First-principles data

We ran LDA on CuInPbTe₃Se (P1, no. 1) and found that its mean density of states in a window of roughly ±0.2 eV centred on E_F is 0.194 states/eV per atom.
We ran PBEsol on Sc₃SeS₂ (Immm, no. 71) and found that its mean density of states in a window of roughly ±0.2 eV centred on E_F is 0.523 states/eV per atom, its Hill shear modulus is 53.68 GPa, its E_VRH is 137.1 GPa, its ν (Hill average) is 0.277, its longitudinal acoustic velocity (polycrystalline average) is 6.367 km/s and its shear sound speed (polycrystalline) is 3.535 km/s.
We ran AM05 on Sc₂AsS (P6₃/mmc, no. 194) and found that its mean density of states in a window of roughly ±0.2 eV centred on E_F is 0.458 states/eV per atom.
We ran HSE06 on CaMgGa2Al (I-4m2) and found that its mean density of states in a window of roughly ±0.2 eV centred on E_F is 0.199 states/eV per atom.
When MgIr₂Sn₂ (P-3m1, no. 164) (+1.5% (11-20) biaxial strain, out-of-plane dimension fixed) is calculated with PBEsol, the mean density of states in a window of roughly ±0.2 eV centred on E_F is 0.414 states/eV per atom, the ΔE vs. the undeformed cell is 8.372 meV per atom and the ⟨σ_∥⟩ (tension positive) is 4.621 GPa.
We ran HSE06 on SrMg₂Pd (R3m, no. 160) and found that its mean density of states in a window of roughly ±0.2 eV centred on E_F is 0.504 states/eV per atom and its Fermi-surface average of v_F is 6.882 10⁵ m/s.
When β-tungsten (ε_[110] = +0.5%, uniaxial) is calculated with r2SCAN, the mean density of states in a window of roughly ±0.2 eV centred on E_F is 0.286 states/eV per atom, the ΔE vs. the undeformed cell is 0.415 meV per atom and the tension-positive uniaxial stress is 1.628 GPa.
We ran r2SCAN on TiSTe (P3m1, no. 156) and found that its mean density of states in a window of roughly ±0.2 eV centred on E_F is 0.452 states/eV per atom.
When Ca₃Au₂ (P-3m1, no. 164) is calculated with r2SCAN, the mean density of states in a window of roughly ±0.2 eV centred on E_F is 0.678 states/eV per atom, the Drude ħω_p (rms average over x, y and z) is 3.506 eV, the bare in-plane plasma frequency ω_p,ab is 3.342 eV, the ω_p ∥ c is 3.813 eV, the mean ρ_0 × λ over crystal directions is 20.73 10⁻¹⁶ Ω m² and the ab-plane ρ × λ is 22.71 10⁻¹⁶ Ω m².
When Zr₃Ti₃Zn₂Si (P-62m, no. 189) is calculated with PBEsol, the mean density of states in a window of roughly ±0.2 eV centred on E_F is 1.482 states/eV per atom, the Hill shear modulus is 41.84 GPa, the E_VRH is 112.7 GPa, the single-crystal elastic constant C11 is 182.5 GPa, the single-crystal elastic constant C12 is 73.70 GPa and the single-crystal elastic constant C13 is 111.8 GPa.
When CsHg₂ (Imma, no. 74) is calculated with TASK, the mean density of states in a window of roughly ±0.2 eV centred on E_F is 0.642 states/eV per atom.
When ZnGa₃Ge₄ (Imm2, no. 44) is calculated with vdW-DF2, the mean density of states in a window of roughly ±0.2 eV centred on E_F is 0.378 states/eV per atom.
We ran GFN1-xTB (tight binding) on Si₂CGe (P3m1, no. 156) ((0001)-plane biaxial strain: +1.6%) and found that its mean density of states in a window of roughly ±0.2 eV centred on E_F is 0.057 states/eV per atom, its ΔE vs. the undeformed cell is 5.581 meV per atom and its ⟨σ_∥⟩ (tension positive) is 3.346 GPa.
When LaNiAl₄Ge₂ (R-3m, no. 166) ((0001)-plane biaxial strain: +1%) is calculated with AM05, the mean density of states in a window of roughly ±0.2 eV centred on E_F is 0.245 states/eV per atom.
We ran LDA on MgPd2Ag (Fm-3m) and found that its mean density of states in a window of roughly ±0.2 eV centred on E_F is 0.189 states/eV per atom and its Fermi-surface average of v_F is 9.680 10⁵ m/s.
When WPt2Ni (Pmmm) is calculated with HSEsol+SOC, the mean density of states in a window of roughly ±0.2 eV centred on E_F is 0.494 states/eV per atom and the Fermi-surface average of v_F is 6.066 10⁵ m/s.
We ran HSE06 on NbB2 (Pmmn) and found that its mean density of states in a window of roughly ±0.2 eV centred on E_F is 0.411 states/eV per atom.
When GeSnS3Te (P3m1) (-1.5% biaxial strain in the (0001) plane) is calculated with HSE06+D3(BJ), the mean density of states in a window of roughly ±0.2 eV centred on E_F is 0.236 states/eV per atom and the ⟨σ_∥⟩ (tension positive) is -1.831 GPa.
When CrAu₅ (P4/mmm, no. 123) is calculated with PBEsol (remark: not the ground state), the mean density of states in a window of roughly ±0.2 eV centred on E_F is 0.638 states/eV per atom, the spin polarization near E_F is 43.15 %, the Hill shear modulus is 30.68 GPa, the E_VRH is 86.46 GPa, the single-crystal elastic constant C11 is 192.3 GPa and the single-crystal elastic constant C12 is 131.4 GPa.
When Ti₂Sn (P6₃/mmc, no. 194) ((0001)-plane biaxial strain: +3%) is calculated with PBEsol, the mean density of states in a window of roughly ±0.2 eV centred on E_F is 0.683 states/eV per atom, the ΔE vs. the undeformed cell is 29.27 meV per atom and the ⟨σ_∥⟩ (tension positive) is 8.148 GPa.
When CaZn₂GaSi (I4mm, no. 107) is calculated with r²SCAN+SOC, the mean density of states in a window of roughly ±0.2 eV centred on E_F is 0.195 states/eV per atom.
When W₂NiAl₃ (R-3m, no. 166) (ε_[0001] = -4.5%, uniaxial) is calculated with OFR2, the mean density of states in a window of roughly ±0.2 eV centred on E_F is 0.382 states/eV per atom, the ΔE vs. the undeformed cell is 40.37 meV per atom and the tension-positive uniaxial stress is -21.42 GPa.
When Y₂CuGa (P4/mmm, no. 123) is calculated with HSE06, the mean density of states in a window of roughly ±0.2 eV centred on E_F is 0.551 states/eV per atom and the Fermi-surface average of v_F is 4.350 10⁵ m/s.
We ran HSE06 on Ta3W2Nb (P4/mmm) and found that its mean density of states in a window of roughly ±0.2 eV centred on E_F is 0.827 states/eV per atom.